* gaseous FeH(CO)4, name: tetracarbonylhydridoiron: G0W0@ωB97X-D3(BJ)//ωB97X-D3(BJ) (remark: not checked against measurements) negative of the energy of occupied level 7 relative to vacuum, counted from the highest, degenerate levels grouped 10.9 eV, negative of the energy of occupied level 8 relative to vacuum, counted from the highest, degenerate levels grouped 14.8 eV, negative of the energy of occupied level 9 relative to vacuum, counted from the highest, degenerate levels grouped 15.1 eV, negative of the energy of occupied level 10 relative to vacuum, counted from the highest, degenerate levels grouped 15.2 eV, negative of the energy of occupied level 11 relative to vacuum, counted from the highest, degenerate levels grouped 16.1 eV, negative of the energy of occupied level 12 relative to vacuum, counted from the highest, degenerate levels grouped 16.4 eV
* IrSi [Pnma], Mo migration by the vacancy mechanism, on Ir's site, paired with a vacancy of Ir, axes b < a < c: DFT (r2SCAN) (remark: not checked against measurements) solute–vacancy binding enthalpy at 0 K (positive when the pair is bound) 0.12 eV
* hydroxylated monoclinic HfO2(001), with 7.6 bridging OH per nm², band of the antisymmetric Hf-O stretch of O bonded to three Hf (mixed with the skeletal bend at Hf bonded to three Cl and three O; the lower in wavenumber of 2 such; one mode per cell) at the reacting site before the step O-H* + O-HfCl3* → (O)2HfCl2* + HCl (earlier: HfCl4 binds at O-H and loses Cl as HCl; one surface proton had also moved), 1.1 nm² cell: r²SCAN+rVV10 (remark: such values missed their lab check in r2SCAN+rVV10; less sure, as it couples to atoms that were held) band position (harmonic approximation) 597 1/cm
* bare Au(111), ordered monolayer of the thiol C11H22S (R-SH → RS* + ½ H2, R = undec-10-enyl), 3.92 molecules per nm², 2 per cell: rev-vdW-DF2 (remark: not checked against measurements; without the herringbone reconstruction) substrate workfunction (WF) before SAM deposition 5.49 eV
* ordered AlSb0.125As0.875 [No. 216], selenium-on-antimony substitution (SeSb), an ordered alloy, with the pure elements as reservoirs: r²SCAN with HSE06 band edges (remark: not checked against measurements) E_form (EF at midgap) -1.49 eV, ground-state defect charge for EF − EV = Eg/2 1 e
* ferroelectric o-phase (Pca21) ZrO2 (001) layer between two grounded Mo (110) contacts, 8 cation planes thick, bcc Mo strained to fit the film, abrupt single-domain model, polarization counted from cubic fluorite, with 1 O removed for each outermost cation at its top interface, polarized away from the top interface: LDA on r²SCAN+rVV10 geometries (remark: not checked against measurements) n-type Schottky barrier shift at the top interface with respect to the stoichiometric case -0.19 eV
* ordered AlSb0.75As0.25 [No. 215], fluorine-on-antimony substitution (FSb), an ordered alloy: hybrid DFT (HSE06) (remark: spin-orbit coupling matters here, and is left out; a charge may not be stable) (0/-2) CTL above the VBM 1.33 eV, (0/-2) CTL below the CBM 0.09 eV
* reaction H2* + Br* → HBr* + H* on Si/Ti-terminated C54-TiSi2(131) (axes a < b < c): harmonic transition-state theory on rev-vdW-DF2 (remark: this method missed its lab check on barriers; DFT didn't follow the whole path) log10 of the site-normalized forward rate constant in s⁻¹ at unit coverages, 200 °C -4.7, log10 of the site-normalized forward rate constant in s⁻¹ at unit coverages, 300 °C -1.7, log10 of the site-normalized forward rate constant in s⁻¹ at unit coverages, 400 °C 0.4, common logarithm of the rate constant of the back reaction in s⁻¹ per site, at 300 °C and unit coverages 12.2
* the gas-phase ion-pair formation e⁻ + Te(NEt2)(OH) → Te(OH)⁻ + NEt2⁺ (rearranged) + e⁻: PBE0-D3(BJ)//ωB97X-D3(BJ) (remark: not checked against measurements) 0 K thermochemical threshold energy 5.32 eV
* wurtzite gallium nitride, lithium-on-gallium substitution complexed with the fluorine interstitial (Li_Ga–F_i), charge -1, atom: Li with 1 F at 1.75 Å, 3 N at 1.95 to 2.03 Å and 3 Ga at 2.66 to 2.72 Å, part of the defect: r²SCAN ΔSCF (remark: such values missed their lab check, which had only other elements) Li 1s core-level binding energy shift relative to substitutional Li on the Ga site in charge state -2 0.88 eV, initial-state term of ΔEB(Li 1s) (reference: Li on the Ga site, defect charge -2) 0.92 eV, final-state screening term in ΔEB(Li 1s) relative to Li_Ga(q = -2) -0.04 eV
* the gas-phase ligand exchange Co(Me-amd)2 + AlH3 → CoH(Me-amd) + AlH2(Me-amd), Me-amd: N,N'-dimethylacetamidinate: ωB97X-D3(BJ) change in entropy from reactants to products at 298 K and 1 bar 44.7 J/(mol K), vibrational zero-point term in ΔrH 3.3 kJ/mol
* amorphous gallium zinc oxide with an atomic Ga:Zn ratio of 2:1, Ga atom (bonded to 5 O; 3.31 Å from the defect) at an O vacancy holding one H (charge -1; as H on metal; the missing O was bonded to 2 Ga and 1 Zn; nearest metals Ga at 1.4 Å, Zn at 1.8 Å, Ga at 2.2 Å, Ga at 3.1 Å and Ga at 3.2 Å): LAK on r²SCAN geometries (remark: such values missed their lab check; a learned potential made the glass; metals trap two of the electrons) quadrupole interaction constant C_Q of the ⁷¹Ga nucleus -16.1 MHz